Computed values

At the HSEsol level, ZnBeTe2 (R3m) shows a cell volume per atom of 25 Å³ per atom.